Simulation summary

Task: estimate the DFT (r2SCAN) result for InIr2Ta2Sb in I-42d.
Answer: mean electron mass 0.39 m_e